Simulation summary

crystal & theory & remark & thermochemical onset at 0 K [eV] \\
\hline
gas-phase dissociative electron attachment e⁻ + MoO2MeCl → Mo(O)MeCl + O⁻ & ωB97M-V//ωB97X-D3(BJ) & not checked against measurements; unsure, as CCSD(T) disagrees & 4.69 \\